DFT results

formula & symmetry & case & functional & remark & result \\
\hline
HgZn2S2Te & Imm2, No. 44 & (100) surface, d_slab = 6.0 Å & PBEsol & - & surface formation energy 0.32 J/m2 \\
K4AuCuAsP & Cm, No. 8 & - & r2SCAN & - & v_t (polycrystal) 1.794 km s⁻¹; Debye temperature from elastic constants 197.0 K \\
ScNaNbVO7 & P1, No. 1 & - & PET-OMat-S (machine-learned potential) & - & polycrystalline shear modulus in the Voigt-Reuss-Hill approximation 31.22 GPa; VRH Young's modulus 82.78 GPa; maximum phonon frequency at Γ (simulation cell) 865.9 cm-1; formation energy referenced to the C2 phases of ScNaV2O7 and ScNaNb2O7 7.167 meV per atom; Hill-averaged Poisson ratio 0.326; polycrystalline longitudinal sound velocity 5.999 km s⁻¹ \\
Zn3Si3WO12 & R3, No. 146 & gallium dopant on a silicon site (Ga_Si), 1/6 substitution & r2SCAN+rVV10 & doubtful & computed max. energy gap near E_F 2.740 eV \\
TaW3Mo4 & Pmmm, No. 47 & - & SG4 & - & average DOS within approximately ±0.4 eV of the Fermi level 0.472 states/eV per atom \\
Zr8Ga2BC & P422, No. 89 & - & PBEsol & - & formation energy -0.40 eV atom⁻¹ \\
Ti2Al & P63/mmc, No. 194 & (10-10) surface, d_slab = 15.6 Å & r2SCAN & - & surface formation energy 2.40 J/m2 \\
K2PtAs2 & C2/c, No. 15 & neutral vacancy on the platinum sublattice (V_Pt), supercell of 30 atoms & PBEsol & - & computed max. energy gap near E_F 0.664 eV; computed ε(lowest unoccupied) − ε(highest occupied) 0.664 eV \\